Computed values

Sr2NbO3N (No. 36)
functional: HSE06
computed direct band gap: 2.46 eV
density ρ: 5.30 g cm⁻³